When a complex of Au at a substitutional site and interstitial F (Au_{Si}–F_{i}) in Si (silicon) (net spin 2 μB at charge 0 and 1 μB at charge -1) is calculated with DD-r2SCAN (remark: it has rearranged away from the named sites; the spin is unsure; such values missed their lab check), the E_em^vert (e⁻ capture, initial q = 0) is 0.10 eV, the E_abs for electron photoemission to the conduction band from q = -1 (vertical) is 0.51 eV, the vertical photoluminescence energy for hole capture at charge -1 is 0.64 eV and the vertical excitation energy from the VBM to the defect level, initial charge state 0 is 1.05 eV.

When Ti(OMe)4 adsorbed on bare Cu(111) (coverage 1.14 per nm², intact) is calculated with r2SCAN+rVV10, the net QTAIM charge of the adsorbate is -0.11 e and the adsorbate-induced work function change is -1.28 eV.

We ran HSE06 on r2SCAN geometries on an O atom (bonded to 1 In and 3 Zn at 1.93 to 2.14 Å) in amorphous In-Ga-Zn-O (In:Ga:Zn = 1:3:6) (defect-free, quenched sample 3) (remark: such values missed their lab check; a learned potential made the glass) and found that its ¹⁷O C_Q is -2.23 MHz.

When tetrakis(dimethylamido)hafnium adsorbed on a full inhibitor layer of acetic acid (bound by AcOH + OH* → C2H3O2* + H2O; 5.4 per nm²) on non-crystalline Al2O3 with 7.2 surface OH groups per square nanometer (1.11 nm² cell) is calculated with transition-state theory on r2SCAN+rVV10 (remark: not checked against measurements; one patch of a glass that a learned potential made; the reference layer relaxed to a lower form; the slab has a lower form; with estimated vibrations), the log10(k_des/s⁻¹) for molecular desorption at 150 °C is 11.6.

We ran LAK on r2SCAN geometries on an O atom (bonded to 3 Zn; 3.72 Å from the defect) at interstitial H (charge -1; as a hydroxyl; nearest metals Zn at 2.4 Å, Zn at 2.4 Å, In at 2.5 Å, In at 2.6 Å and Zn at 3.4 Å) in non-crystalline In-Zn oxide of metal composition In:Zn = 1:3 (remark: such values missed their lab check; a learned potential made the glass; it may ionize in a larger cell; metals trap two of the electrons, and in HSE06 such forms are almost never as stable as charge +1; the sign means little, as η is near 1) and found that its ¹⁷O C_Q is -2.94 MHz.

When gaseous AsEt3 (name: triethylarsine) is calculated with ωB97M-V//ωB97X-D3(BJ), the E(cation, optimized) − E(cation, neutral geometry) is -0.66 eV.

When the band of the Si-H stretch of SiH bonded to three C (the lower in wavenumber of 2 such; 2 modes per cell) at the reacting site after the step Si-H* + HfCl4 → Si-HfCl3* + HCl on 4H-SiC(0001) with one Si–H bond at every outermost Si atom (1.0 nm² cell) is calculated with r2SCAN+rVV10 (remark: not checked against measurements; the product may have lower forms), the per-cell infrared absorption intensity for light polarized normal to the surface is 110 km/mol.

We ran r2SCAN+rVV10 on the reaction Si-OH + HF → Si-F + H2O of one molecule with one Si-OH bond in amorphous SiO2 with one OH group per six Si atoms (Si36O75H6 model) (at one 1.62 Å bond picked for a low transition state, with the attacked Si bonded to 4 O, and the leaving O to 1 H and 1 Si at an angle of 122° to the bond, before the molecule comes) (remark: the glass is a bond-switching model) and found that its q_Bader(attacked Si) is 3.26 e and its partial charge (Bader) on the leaving O is -1.47 e.

When the reaction Mo(N(CH3)2)4* → Mo(CH3NCH2)(N(CH3)2)3* + H* on Mo(110) precovered with 3.4 C2H5 per nm² (1.75 nm² cell) is calculated with RPBE//rev-vdW-DF2 (remark: the reactant is unbound in this method, so this means little), the reaction barrier measured from the adsorbed reactant is 0.51 eV.

When an O atom (bonded to 2 In and 1 Ga; 3.43 Å from the defect) at interstitial H (charge +1; as a hydroxyl; nearest metals Ga at 2.6 Å, In at 2.6 Å, Ga at 2.7 Å, In at 2.8 Å and In at 3.0 Å) in amorphous In-Ga-Zn-O (In:Ga:Zn = 2:3:1) is calculated with r²SCAN (remark: not checked against measurements; a learned potential made the glass; without the cell's charged background, about 0.2 eV higher per unit of positive charge; with the core hole its sign may differ), the O 1s binding energy shift in the initial-state approximation, relative to the O mean in the pristine film is -0.27 eV and the O 1s binding energy shift without final-state effects, relative to the same atom in the absence of the defect is 0.38 eV.

When a Ga atom (bonded to 5 O at 1.85 to 2.09 Å) in non-crystalline In-Ga oxide of metal composition In:Ga = 3:1 (defect-free, quenched sample 3) is calculated with LAK on r2SCAN geometries (remark: such values missed their lab check; a learned potential made the glass), the C_Q (e²qQ/h) of ⁷¹Ga is -27.9 MHz.

When the reaction O-HfCl3* + MeOH → O-HfCl2(OMe)* + HCl (co-reactant's ligand exchange; following O-H* + HfCl4 → O-HfCl3* + HCl; the grafted Hf is bonded to one O and one OH of the surface) on hydroxylated (101) surface of α-cristobalite SiO2, 4.9 OH nm⁻², all single silanols (1.63 nm² cell) is calculated with r2SCAN+rVV10, the Bader charge on the reacting Hf atom in the transition state is 2.61 e, the Bader charge on the reacting Cl atom in the transition state is -0.66 e, the Bader charge on the reacting O atom in the transition state is -1.21 e and the Bader charge on the reacting H atom in the transition state is 0.56 e.

When V8C7 [P4332] is calculated with RPBE//rev-vdW-DF2 (remark: not checked against measurements), the formation energy is -0.53 eV/atom.

When an O atom (bonded to 1 Ga and 2 Zn; 3.60 Å from the defect) at an O vacancy holding two H (charge 0; as two H on metals; the missing O was bonded to 1 In, 1 Ga and 2 Zn; nearest metals Zn at 1.7 Å, Ga at 1.9 Å, Zn at 2.3 Å, In at 2.4 Å and Zn at 3.5 Å) in amorphous In-Ga-Zn-O (In:Ga:Zn = 1:3:2) is calculated with HSE06 on r2SCAN geometries (remark: such values missed their lab check; a learned potential made the glass), the ¹⁷O C_Q is 5.01 MHz.

When AuTe2Cl [Cmcm] (r2SCAN structure, axes a < c < b) is calculated with r2SCAN + Boltzmann transport with a constant mean free path (remark: this method missed its lab check; without dispersion, so weakly bound layers or chains may lie too far apart; its Fermi surface is small, so slight doping could change this greatly; so anisotropic that a polycrystal's value can lie far from the mean; numerically unsure, as it hardly conducts in one direction), the apparent carrier conc. n_Hall at 295 K (from magnitude of avg. R_H) is 0.0319 ×10²² cm⁻³.

When the reaction CH3OH* → CH2OH* + H* on Ru(0001) precovered with 1.3 PhEt per nm² (1.59 nm² cell, PhEt: ethylbenzene) is calculated with r2SCAN+rVV10//rev-vdW-DF2 (remark: the same calculation in rev-vdW-DF2 missed its lab check on clean surfaces' barriers), the reaction barrier measured from the adsorbed reactant is 0.75 eV and the activation energy of the reverse reaction from the separately adsorbed products is 1.15 eV.